Compound, Case, Method, Remark, Result
the reaction RuH(PF2)2(PF3)* → RuH(PF2)(PF3)* + PF2* on Ru(0001), -, optB88-vdW//rev-vdW-DF2, the same calculation in rev-vdW-DF2 missed its lab check; an earlier saddle may be higher, reaction barrier measured from the adsorbed reactant 0.50 eV
"single Nb atom on free-standing monolayer 1H-MoS2 with a V_MoS3 vacancy complex (one Mo and three neighbouring S, cut from the upper face)", -, r2SCAN+rVV10, not checked against measurements; leaving the opening costs more, ΔE‡ for passage through the sheet from the most stable site 1.76 eV
Sc substituting for Hf at the 180° domain wall on (010) in ferroelectric orthorhombic (Pca2_1) Hf0.5Zr0.5O2, "wall: locally Pbca with tetragonal pattern reversed and polar layers in register, cation order: alternating planes along c, charge: -1, defect position: (0, 0, 0) in nonpolar parent cell, wall area per defect: 53 Å²", r2SCAN+rVV10, -, shortest bond length of Sc at its most favorable position at the domain wall 2.07 Å; Bader charge on Sc at the lowest-energy domain-wall site 2.13 e; distance from Sc to its nearest bonded neighbor in the preferred domain 2.06 Å; q_Bader(Sc) in the preferred domain 2.13 e
"process e⁻ + AsCl2(NCO) → AsCl2 + NCO⁻ (dissociative attachment, gas phase)", -, r2SCAN-D4//ωB97X-D3(BJ), not checked against measurements, thermochemical threshold at 0 K -0.21 eV
"gas-phase ion-pair formation e⁻ + Fe(C4H6) → Fe⁻ + 1,3-C4H6⁺ + e⁻", ligand: butadiene, ωB97M-V//ωB97X-D3(BJ), "not checked against measurements; unsure, as CCSD(T) disagrees", thermochemical threshold at 0 K 9.39 eV
h-BN-like bulk AlN (layers kept flat) with 4.17% cation-site Mg and 4.17% anion-site O substitution, "σ = 0, single SQS configuration, Al46Mg2N46O2", r2SCAN+rVV10, -, average effective coordination number of O 4.2; mean bond distance of O to its bonded neighbours 1.963 Å
suspended 6-cation-layer-thick TiO2 membrane cut parallel to the (112) plane of anatase (I41/amd), "-2% equibiaxial strain, adsorbate-free", r2SCAN+rVV10, the same calculation in HSE06 missed its lab check; the k-mesh can miss a band edge, mean bulk-based ionization potential (IP) of the top and bottom surfaces 8.14 eV
wurtzite AlN, "C-vacancy pair (C_N–v_N), charge +1, spin 1/2, about Cs symmetry, nucleus: Al with 3 N at 1.90 to 1.92 Å and 1 C at 1.99 Å, 5.98 Å from the atom with the most spin", DFT-HSE06, -, aluminum-27 nuclear quadrupole coupling eQV_zz/h 2.07 MHz; EFG asymmetry parameter η 0.73; spin density integrated over the atom's Voronoi cell 0.019 electrons; N_s↑ − N_s↓ in the atom's PAW sphere 0.003 electrons; PAW-sphere p spin population of the atom 0.008 electrons; integrated d spin density inside the atomic PAW sphere 0.003 electrons